PBE gives cubic ZrVMnOs (F-43m) an E_form of -0.24 eV atom⁻¹. PBE gives cubic W6PtAl (Pm-3) (remark: doubtful: it includes the strain energy of another functional's geometry) an E_form of -0.04 eV atom⁻¹. r2SCAN gives tetragonal NaBaZrBiO6 (P4_2/mmc) an E_form of -2.44 eV atom⁻¹. PBEsol gives cubic MgIn3 (Pm-3m) an E_form of -0.06 eV atom⁻¹. PBE gives cubic TiTe (F-43m) an E_form of -0.16 eV atom⁻¹. r2SCAN gives trigonal GeSiCSn (P3m1) (remark: doubtful: it includes the strain energy of another functional's geometry) an E_form of 0.46 eV atom⁻¹. PBE gives orthorhombic BaNiGe (Pnma) an E_form of -0.50 eV atom⁻¹. r2SCAN predicts that half-Heusler LiZnAs (F-43m) (remark: doubtful: it includes the strain energy of another functional's geometry) has an E_form of -0.64 eV atom⁻¹. LDA predicts that monoclinic PdNiIn2 (P2_1/m) has an E_form of -0.29 eV atom⁻¹. PBE+U predicts that BiMnPbO5 (C2/m) has an E_form of -1.53 eV atom⁻¹. r2SCAN gives Al5P3N2 (R3m) (remark: doubtful: it includes the strain energy of another functional's geometry) an E_form of -0.74 eV atom⁻¹. PBE gives trigonal Hf2SSeTe2 (P3m1) (remark: doubtful: it includes the strain energy of another functional's geometry) an E_form of -1.11 eV atom⁻¹. PBEsol predicts that GeSi7C8 (R3m) has an E_form of -0.19 eV atom⁻¹. PBE gives Be12Mn (I4/mmm) (remark: doubtful: it includes the strain energy of another functional's geometry) an E_form of -0.08 eV atom⁻¹. r²SCAN+D4 gives BiSbSTe2 (R3m) an E_form of -0.21 eV atom⁻¹. LAK predicts that AgCuSn2 (Pmm2) (remark: doubtful: it includes the strain energy of another functional's geometry) has an E_form of 0.36 eV atom⁻¹. PBE gives hexagonal ZrMoN2 (P-6m2) (remark: doubtful: it includes the strain energy of another functional's geometry) an E_form of -0.89 eV atom⁻¹. PBEsol gives a two-dimensional structure of WMo2S6 an E_form of -0.96 eV atom⁻¹. PBE+D3(BJ) gives InB7N8 (Amm2) an E_form of -0.77 eV atom⁻¹. PBEsol gives MgCdHgO3 (Cmc21) an E_form of -1.31 eV atom⁻¹. r²SCAN+rVV10 gives trigonal W2Se3Te (P3m1) (remark: doubtful: it includes the strain energy of another functional's geometry) an E_form of -0.44 eV atom⁻¹. SevenNet-0 (machine-learned potential) gives tetragonal NaAuCl2 (P4/mmm) an E_form of -0.94 eV atom⁻¹. PBEsol gives tetragonal CdCuO2 (P-4m2) an E_form of -0.78 eV atom⁻¹. PBE predicts that monoclinic ScInSi2O7 (C2) (remark: doubtful: it includes the strain energy of another functional's geometry) has an E_form of -2.71 eV atom⁻¹. PBE predicts that tetragonal LaSi2TaO8 (I-4m2) has an E_form of -2.85 eV atom⁻¹. Measurements on Rb2TiCl6 (Fm-3m) find a formation enthalpy of -1767 kJ/mol. PBE predicts that K2PtCl6-type Rb2TiCl6 has an E_form of -1.85 eV atom⁻¹. r2SCAN predicts that rhombohedral PbZnTe2 (R3m) has an E_form of -0.38 eV atom⁻¹. AM05 predicts that trigonal Ag9InAuBi (P3m1) has an E_form of 0.00 eV atom⁻¹. PET-MAD-S 1.6+D3(BJ) (machine-learned potential) predicts that Li3BiTe3 (R3c) has an E_form of -0.81 eV atom⁻¹. PBE gives monoclinic MnFeP8 (Cc) an E_form of -0.37 eV atom⁻¹. PBEsol predicts that NaZnAs (P4/nmm) has an E_form of -0.40 eV atom⁻¹. PBE gives Bi2SiO5 (Cmc21) an E_form of -1.85 eV atom⁻¹.